We ran r²SCAN+U on Cu3SnBr2F6 (C2/m) and found that its magnetisation μ_0M is 0.050 T and its spin polarisation P(E_F) is -82 %.
When La₂Pd₈Sb (#38) is calculated with DFT-r2SCAN, the C_abs/V of a small sphere in water (400–700 nm) is 17 μm²/μm³ and the C_abs/V of a small sphere in water (700–1350 nm) is 4.6 μm²/μm³.
When Co16Ni13 (I-43m) is calculated with DFT-r2SCAN, the second-order elastic constant C11 is 338 GPa, the second-order elastic constant C12 is 146 GPa and the second-order elastic constant C44 is 46.7 GPa.
When Ti₄RuAg (#123) is calculated with DFT-r2SCAN, the N(E_F) is 0.47 per eV per atom.